DFT results

## SnBi₂As [No. 12]
DFT (LDA) results
density of states within about 0.4 eV of the Fermi level: 0.542 states/eV per atom

## VB₃ [No. 12], neutral vanadium-site vacancy, 24 atoms per supercell
DFT (LDA) results
density of states within about 0.4 eV of the Fermi level: 0.238 states/eV per atom

## MnPd₅Bi [No. 123]
DFT-r2SCAN results
density of states within about 0.4 eV of the Fermi level: 0.421 states/eV per atom
spin polarisation near the Fermi level: 9.15 %
largest spin moment on one atom: 4.322 μB

## Ni₆In₂N [No. 225], neutral In-site vacancy, 36 atoms per supercell
DFT-r2SCAN results
remark: doubtful: the average over energy may be far from the value at the Fermi level itself, and can even change the other way
density of states within about 0.4 eV of the Fermi level: 0.606 states/eV per atom

## TiNb₃S₆ [No. 182], P atom occupying a S lattice site, 1 of 24 replaced
DFT-r2SCAN results
density of states within about 0.4 eV of the Fermi level: 0.242 states/eV per atom
spin polarisation near the Fermi level: 45.15 %
net spin moment of the cell: 3.059 μB
largest spin moment on one atom: 0.841 μB

## TaMoS2Se2 [P3m1], neutral Mo-on-Se antisite (site 1 of 4), 36-atom cell
DFT-HSE06 results
density of states within about 0.4 eV of the Fermi level: 0.378 states/eV per atom

## HfTi₃N₄ [No. 139], C atom occupying a N lattice site (next to 1 Hf and 5 Ti), 1 of 16 replaced
DFT-r2SCAN results
density of states within about 0.4 eV of the Fermi level: 0.403 states/eV per atom

## Ba₆GaSb₂ [No. 157], neutral Sb-site vacancy, 27 atoms per supercell
DFT-PBEsol results
density of states within about 0.4 eV of the Fermi level: 1.026 states/eV per atom

## La₈GeP₃Te₄ [No. 166]
DFT-PBEsol results
density of states within about 0.4 eV of the Fermi level: 0.375 states/eV per atom

## Lu₃TlC [No. 221], Cl atom occupying a C lattice site, 1 of 8 replaced
TM results
density of states within about 0.4 eV of the Fermi level: 0.289 states/eV per atom

## Hf₂Ti₅N₇ [No. 166]
DFT (LDA) results
density of states within about 0.4 eV of the Fermi level: 0.396 states/eV per atom

## Ca2Zn7In [P-4m2], Ni substituting for Zn (site 3 of 5), 3.57% Ni
r²SCAN+SOC results
density of states within about 0.4 eV of the Fermi level: 0.450 states/eV per atom